First-principles data

r2SCAN+rVV10 predicts that the ligand transfer F* + Al(CH3)3 → CH3* + AlF(CH3)2, which hands CH3 to a top Hf atom (originally bonded to 5 F and 3 O) on F-covered monoclinic HfO2(-111), 18.3 F atoms/nm² (periodic surface cell, 1.31 nm² in area) (remark: the starting site has a lower form; the surface is metastable, as it has a lower form) has a length of the newly formed C-Hf bond in the product of 2.19 Å.